First-principles data

With PBEsol+D3, we obtain for a sheet of ZnO a highest zone-centre vibration of the computed cell of 576.8 cm⁻¹. With PET-OMat-S (machine-learned potential), we obtain for a two-dimensional structure of niobium disulfide (with the lattice vectors of MoS2) a highest zone-centre vibration of the computed cell of 402.7 cm⁻¹. Calculations on hexagonal CaMgCuS3 (space group P-62c, hexagonal) with PET-MAD-S 1.6 (machine-learned potential) yield a highest zone-centre vibration of the computed cell of 336.1 cm⁻¹ and an energy relative to the P-6 order of 29.74 meV/atom. With PET-OMat-S (machine-learned potential), we obtain for monoclinic CdSn2Se2Te (space group C2, monoclinic) (C2-type order, 50% pairs of dissimilar atoms) a highest zone-centre vibration of the computed cell of 135.1 cm⁻¹ and an energy relative to the Imm2 order of -1.800 meV/atom.